rev-vdW-DF2 predicts that one iridium atom incorporated substitutionally on the silicon sublattice of TiSi2 (C54 phase) 0.5 Å below the Si/Ti-terminated (131) surface (a < b < c setting, Ir relaxes off-site) (remark: this method missed its lab check on pure metals; metastable, as a structure with a displaced host atom lies lower) has a substitution energy E_sub (Ir on the Si site, elemental solid reference states) of -0.13 eV and an energy of the impurity at this site relative to the same kind of site 4.6 Å deep (negative means more stable here) of -1.13 eV. BEEF-vdW on rescaled rev-vdW-DF2 geometries predicts that Ti substituting for one Si atom at a depth of 3.4 Å in Si/Ti-terminated TiSi(210) (axes labelled so that b < c < a) (remark: the same calculation in rev-vdW-DF2 missed its lab check on pure metals) has a substitution energy E_sub (Ti on the Si site, elemental solid reference states) of 2.72 eV and an energy of the impurity at this site relative to the same kind of site 5.0 Å deep (negative means more stable here) of 0.06 eV. RPBE on rescaled rev-vdW-DF2 geometries gives Ga-for-N substitution at one site 4.8 Å below the N-terminated epsilon-TaN(10-11) surface (remark: the same calculation in rev-vdW-DF2 missed its lab check on pure metals) an E_sub(Ga_N) with μ_Ga = E(GaH3, g) − 3/2 E(H2) and μ_N = E(NH3, g) − 3/2 E(H2) of 5.38 eV.